Calculations on the band of the bend of CH bonded to two C and Ru (mixed with the C-C stretch of CH bonded to two C and Ru; the 4th highest in wavenumber of 5 such; 2 modes per cell) at the reacting site before the step O-Ru(C5H5)* + HCOOH → O-Ru(O2CH)* + CpH (earlier: RuCp2 binds at O-H and loses Cp as CpH) on α-cristobalite SiO2(101) with 4.9 single silanols per nm² (1.6 nm² cell) with rev-vdW-DF2 (remark: not checked against measurements) yield an IR band intensity per simulation cell (electric field along the surface normal) of 67 km/mol.